When an In atom (neighbours O at 2.12, 2.18, 2.19, 2.28 and 2.50 Å; H at 1.83 Å; nearest metal Ga at 2.92 Å; 1.83 Å from the defect) at interstitial H (charge -1; as H on metal; nearest metals In at 1.8 Å, Zn at 2.0 Å, Zn at 2.4 Å, Zn at 2.5 Å and In at 3.2 Å) in InGaZnO4 in a low-density amorphous state at 5.24 g/cm³ is calculated with r2SCAN (remark: not checked against measurements; a learned potential made the glass; usually not the lowest form at this charge; without the cell's charged background, about 0.2 eV higher per unit of positive charge; with the core hole its sign may differ), the initial-state contribution to the In 1s binding energy shift from the average over In atoms in the defect-free film is -0.07 eV and the ΔEB(In 1s, initial state) with respect to the same site in the defect-free cell is -0.54 eV.